Formula & Functional & Mo-Cl bond length in the transition state (breaking bond) [Å] & r(Cl···Si) of the newly forming bond in the transition structure [Å] & ν$_{imag}$ of the transition state (magnitude, slab frozen) [cm⁻¹] & net adsorbate charge at the transition state from Bader analysis [e] & Change in forward activation energy on including zero-point energy [eV] \\
\hline
MoCl$_{4}$* + SiCl$_{3}$* → MoCl$_{3}$* + SiCl$_{4}$* on the Mo/Si-terminated tetragonal MoSi$_{2}$(110) surface & rev-vdW-DF2 & 3.65 & 3.02 & 87 & -1.78 & -0.02 \\